Computed values

crystal & system & theory & remark & result \\
\hline
bare TiN(100) & reaction MoCl5 → MoCl4* + Cl* at a full inhibitor layer of 1,3-diisopropylimidazol-2-ylidene (bound by IiPr → C9H15N2* + ½ H2; 1.7 per nm²), less one molecule per cell,, 1.78 nm² cell, gas at 10 Pa & transition-state theory on rev-vdW-DF2//r2SCAN+rVV10 & not checked against measurements; its electronic state is in doubt; with estimated vibrations & Arrhenius activation energy referenced to the adsorbed state at 400 °C 0.87 eV; log k (base 10, k in s⁻¹) for the surface reaction from the adsorbed state at 400 °C 6.7; decadic logarithm of the reverse reaction rate constant, k in s⁻¹, at 400 °C 5.6; log10 of the forward rate per site in s⁻¹ at 400 °C, ignoring the reverse reaction 4.1 \\
methylated a-SiO$_2$ slab modeling SiOCH, bearing 2.8 Si-CH$_3$ groups and 1.4 OH groups per nm² & reaction O-H* + Ru(acac)3 → O-Ru(acac)2* + Hacac (Ru(acac)3 = tris(acetylacetonato)ruthenium) at a full inhibitor layer of (dimethylamino)trimethylsilane (bound by SiMe3(NMe2) + H* → SiC3H9* + C2H7N; 0.7 per nm²), 1.45 nm² cell, gas at 10 Pa & transition-state theory on optB88-vdW//r2SCAN+rVV10 & not checked against measurements; an unconfirmed saddle; one patch of a glass that a learned potential made; the slab may have a lower form; with estimated vibrations & log10 γ (γ = reaction probability per collision) at 250 °C -12.5 \\
amorphous HfO$_2$ surface bearing 6.7 OH groups per nm² & reaction O-H* + acetone → O-(acetone·H)*, 1.19 nm² cell & r2SCAN+rVV10 & one patch of a glass that a learned potential made & Bader charge on the reacting C atom in the transition state 1.03 e \\
W(110) (clean surface) & reaction CHO2* + H2O → HCOOH + OH* at a full inhibitor layer of HCOOH (bound by HCOOH → CHO2* + ½ H2; 7.4 per nm²), 1.48 nm² cell, gas at 10 Pa & transition-state theory on r2SCAN+rVV10 & this method missed its lab check on layers' densities and losses & log10 of the desorption rate constant of the gaseous product in s⁻¹ at 250 °C 5.8; log10 γ (γ = reaction probability per collision) at 250 °C -10.8 \\
Ru(0001) (clean surface) & reaction C8H10N* + H2 → PhNMe2 + H* at a full inhibitor layer of N,N-dimethylaniline (bound by PhNMe2 → C8H10N* + ½ H2; 1.9 per nm²), 1.57 nm² cell, gas at 10 Pa & transition-state theory on rev-vdW-DF2//r2SCAN+rVV10 & r2SCAN+rVV10 missed its lab check on layers' densities and losses; a lower path may exist; the saddle may be that of another motion & Arrhenius activation energy referenced to the adsorbed state at 250 °C 0.52 eV; log k (base 10, k in s⁻¹) for the surface reaction from the adsorbed state at 250 °C 7.0; decadic logarithm of the reverse reaction rate constant, k in s⁻¹, at 250 °C 3.9; log10 γ (γ = reaction probability per collision) at 250 °C -10.5 \\
Cu(111) (clean surface) & reaction CoCp(CO)2 → Co(C5H5)(CO)* + CO* (CoCp(CO)2 = dicarbonyl(cyclopentadienyl)cobalt), 0.88 nm² cell & RPBE//r2SCAN+rVV10 & not checked against measurements; a structure isn't fully relaxed & energy change of reaction from isolated reactants to adsorbed products 0.49 eV \\